Simulation summary

Crystal & Symmetry & Theory & ε′(633 nm) & ε″(633 nm) \\
\hline
Pr2Pt2In & P4/mbm, no. 127 & DFT (r2SCAN) & -1.4 & 17 \\
Mg8NiIr2 & C2/m, no. 12 & DFT (r2SCAN) & -9.1 & 16 \\
YPdZn & C2/m, no. 12 & DFT (r2SCAN) & -10 & 12 \\
LaAl4 & I4/mmm, no. 139 & DFT (r2SCAN) & -2.9 & 26 \\
SrTcPH & P4/nmm, no. 129 & DFT (r2SCAN) & 8.6 & 6.6 \\
LaNiBC & P4/nmm, no. 129 & DFT (r2SCAN) & 4.0 & 16 \\
Y4Au3Zn & Pmm2 & DFT (r2SCAN) & -9.1 & 13 \\
Mn6Ni16P7 & Fm-3m, no. 225 & DFT (r2SCAN) & 1.3 & 22 \\
Co2AuGe4 & R-3m, no. 166 & DFT (r2SCAN) & 1.7 & 17 \\
SrRhPtGe2 & I-4m2, no. 119 & DFT (r2SCAN) & -0.93 & 14 \\
Nb2Ge & I4/mcm, no. 140 & DFT (r2SCAN) & -0.27 & 26 \\
La2Al17 & R-3m & DFT (r2SCAN) & -37 & 33 \\